Simulation summary

| compound | space group | theory | theoretical VBM–CBM gap [eV] |
|---|---|---|---|
| MnPd₄Ni intermetallic | P-1 | HSE12s | 0.0 |